Simulation summary

Calculations on the elementary step MoO* → Mo* + O* on Mo(110) in the presence of 7.1 preadsorbed C* per nm² (supercell area of 1.12 nm²) with optB88-vdW//rev-vdW-DF2 (remark: the same calculation in rev-vdW-DF2 missed its lab check on clean surfaces' barriers; the layer has a lower arrangement that the search missed; the surface itself rearranges; the layer rearranges into a higher form than its reference, and a lower one may exist; the search may have missed a lower arrangement of the layer; may include a further rebuilding of the surface; only an estimate, as no saddle converged) yield a change in transition-state energy from the clean surface, with both energies relative to the gas of -1.11 eV.